First-principles data

Q: What does r²SCAN give for orthorhombic Al4PtLa (Cmcm)?
A: The room-temperature resistivity is 26 uOhm cm.

Q: What does r2SCAN+rVV10 give for orthorhombic KGe2N3 (Cmc2_1)?
A: The G is 88 GPa and the tensile modulus is 224 GPa.

Task: estimate the r²SCAN result for the (211) face of pyrochlore gadolinium ruthenate (remark: may be polar).
Answer: E_surf 1.7 J/m^2

Q: What does r²SCAN give for cubic Pt7Sb (Fm-3m)?
A: The G is 33 GPa and the tensile modulus is 95 GPa.

Task: estimate the r2SCAN+D4 result for monoclinic Ga2Se5 (C2/m).
Answer: lowest zone-center optical phonon frequency -71 cm-1 and maximum zone-center phonon frequency with LO-TO splitting 311 cm-1

Q: What does HSE06, of the electrons alone, at long wavelengths give for wolframite-type scandium tantalate?
A: The refractive index anisotropy (Δn) is 0.091 and the refractive index (RI) is 2.078.

Q: What does r²SCAN give for monoclinic AlInCu2Se2S2 (C2)?
A: The aa component of the lattice thermal conductivity tensor at 300 K (BTE with r2SCAN force constants) is 5.20 W m⁻¹ K⁻¹, the phonon thermal conductivity along b at 300 K from r²SCAN Boltzmann transport calculations is 4.62 W m⁻¹ K⁻¹, the lattice thermal conductivity along the c axis at 300 K (BTE, r2SCAN) is 5.04 W m⁻¹ K⁻¹, the phonon mean free path at which the normalized cumulative κ_L reaches 0.5 (BTE with r2SCAN, T = 300 K) is 170.3 nm, the average lattice thermal conductivity κ_L at 300 K without isotope scattering (Boltzmann transport equation, r2SCAN) is 5.08 W m⁻¹ K⁻¹ and the τ_4ph⁻¹/τ_tot⁻¹ for heat-carrying modes (r2SCAN-BTE, T = 300 K) is 13.9 %.

Task: estimate the HSE06 result for orthorhombic InCu3O6 (Cmmm) (remark: without scattering by spins, k-mesh untested).
Answer: 300 K lattice thermal conductivity (LTC) along a from the Peierls–Boltzmann equation using HSE06 13.08 W m⁻¹ K⁻¹, HSE06-BTE κ_l ∥ b at 300 K 11.49 W m⁻¹ K⁻¹, c-axis lattice thermal conductivity at 300 K from the Boltzmann transport equation with HSE06 14.15 W m⁻¹ K⁻¹, average isotopically pure lattice thermal conductivity at 300 K (BTE, HSE06) 12.99 W m⁻¹ K⁻¹ and maximum directional lattice thermal conductivity κ_lat at T = 300 K (BTE with HSE06 force constants) 14.15 W m⁻¹ K⁻¹